We ran ωB97X-D3(BJ) on gaseous Si(SiH3)Cl2⁻ (singlet, anion of: dichloro(silyl)silicon) and found that its Hirshfeld partial charge on the central silicon atom is -0.14 e, its silyl Hirshfeld charge is -0.27 e and its Hirshfeld net atomic charge on each chlorine is -0.29 e.

We ran ωB97X-D3(BJ) on gaseous SiMe2(OSiMe3)⁺ (singlet, cation of: dimethyl(trimethylsiloxo)silicon) and found that its Hirshfeld partial charge on the central silicon atom is 0.74 e, its Hirshfeld charge on each CH3 ligand is 0.09 e and its Hirshfeld charge on the trimethylsiloxo ligand is 0.07 e.

When gaseous Si(SiCl3) (name: (trichlorosilyl)silicon) is calculated with ωB97X-D3(BJ), the Hirshfeld partial charge on the central silicon atom is 0.03 e, the Hirshfeld charge on the trichlorosilyl ligand is -0.03 e, the Hirshfeld spin population on the central Si atom is 0.80 and the Hirshfeld spin population on the trichlorosilyl ligand is 0.20.

We ran ωB97X-D3(BJ) on gaseous SiF2(OSiMe3)⁺ (singlet, rearranged, cation of: difluoro(trimethylsiloxo)silicon) and found that its Hirshfeld partial charge on the central silicon atom is 0.62 e and its Hirshfeld net atomic charge on each fluorine is -0.18 e.